LAK gives the (001) surface plane of ZnSn2O5 in Cmcm (film thickness 15.6 Å) an electron affinity of 5.62 eV.
PBE+D3(BJ) gives O substituting for N (site 4 of 4) in Ge3N4 in P31c (1 in 16) a computed widest gap near the Fermi level of 1.544 eV and a computed gap between filled and empty levels of 0.000 eV.
DFT (PBE) gives the (100) surface plane of FeCoB2 in Pmn21 (film thickness 9.0 Å) a work function of 5.04 eV.
DFT-LDA predicts that vanadium substituting for Nb in NbWS2Se2 in P-6m2 (1/4 substitution) (remark: doubtful: it includes the strain energy of another functional's geometry) has a substitution energy of 0.32 eV.
PET-OMat-S+D3(BJ) (machine-learned potential) predicts that In substituting for Cd (site 2 of 2) in MgCd2S3 in P63mc (1 in 12) has a substitution energy of 0.68 eV.
GFN1-xTB (tight binding) predicts that willemite-II Si3N4 in I-43d has a computed widest gap near the Fermi level of 4.599 eV and a computed gap between filled and empty levels of 4.599 eV. Experimentally, Si3N4 (amorphous) has a band gap of 5.0 eV (approximate value).
r2SCAN meta-GGA predicts that CoNiGeSi in Pmc21 has a density of states within about 0.2 eV of the Fermi level of 0.323 states/eV per atom.
HSE06@PBE gives a neutral H interstitial (H_i) in BN in Cmc21 (32-atom supercell at +1.6% (11-20) epitaxial strain) a computed widest gap near the Fermi level of 2.961 eV, a computed gap between filled and empty levels of 2.425 eV, a net spin moment of the cell of 1 μB and a largest spin moment on one atom of 0.153 μB. Experiment gives undoped BN (hexagonal, P63/mmc) a band gap of 6.4 eV (approximate).